| compound | system | functional | remark | C_Q (e²qQ/h) of ¹⁷O [MHz] |
|---|---|---|---|---|
| InGaZnO4 in the amorphous phase | O atom (bonded to 2 In and 1 Ga; 2.79 Å from the defect) at an O vacancy (charge +2; the missing O was bonded to 1 In, 1 Ga and 1 Zn; nearest metals Zn at 2.3 Å, In at 2.6 Å, Ga at 2.7 Å, Zn at 3.2 Å and In at 3.4 Å) | LAK on r2SCAN geometries | such values missed their lab check; a learned potential made the glass | 4.83 |